When Ge3P4 (P-43m) is calculated with hybrid DFT (HSE06), the calculated band gap is 0.78 eV. When a (001)-oriented surface of Zn5Ni6Ti (P2/m) (sites: 1) is calculated with RPA, on RPBE's structures, the E_ads(H) from the RPA is -0.55 eV, the E_ads(S) from the RPA is -1.77 eV and the adsorption energy difference (H minus S) in the random phase approximation is 1.21 eV.